First-principles data

TiO(SO4) (Pnma), (001) surface, ending in O over Ti, from the bulk band edges; HSE; electron affinity (EA): 4.05 eV
beta-LiVO(PO<sub>4</sub>), (100) surface plane, terminated by O over O, 2 Li and O, from the bulk band edges; r2SCAN+U; electron affinity (EA): 4.57 eV
CdS (P63mc), (10-10) surface, ending in CdS over CdS, from the bulk band edges; r2SCAN+rVV10; electron affinity (EA): 5.04 eV [expt.: CdS (wurtzite, P63mc): electron affinity 4.73 eV]
triclinic RuMo<sub>2</sub>S<sub>4</sub> (P-1), (100) surface plane, terminated by S over MoS, from the bulk band edges; HSE; electron affinity (EA): 4.41 eV
monoclinic BaZrGeO<sub>5</sub> (C2/c), (110) surface plane, terminated by O over Ba, from the bulk band edges; HSE; electron affinity (EA): 2.81 eV
orthorhombic BaAu<sub>2</sub>P<sub>4</sub> (Fddd), (001) surface plane, terminated by a half-occupied layer of Ba over 2 P, from the bulk band edges; HSE; electron affinity (EA): 1.87 eV
cubic Ag<sub>3</sub>TaTe<sub>4</sub> (P-43m), (111) surface plane, terminated by Ta over 4 Te, from the bulk band edges; r2SCAN+rVV10; electron affinity (EA): 3.14 eV
orthorhombic LaYTe<sub>3</sub> (Cmcm), (011) surface plane, terminated by Te over Te and Te, from the bulk band edges; r2SCAN+rVV10; electron affinity (EA): 5.10 eV